Computed values

diamond cubic Si [Fd-3m], Au on Si's site, charge 0, spin 1/2, about C1 symmetry, nucleus: Si with 4 Si at 2.35 to 2.36 Å, 7.79 Å from the atom with the most spin; DD-PBE0 on HSE06 geometries (remark: not the lowest state that a search found; the ground state is unsure; the isotropic part lacks core polarization); ²⁹Si isotropic hyperfine coupling constant -17.4 MHz; b(²⁹Si) (A∥ = a + 2b) -4.11 MHz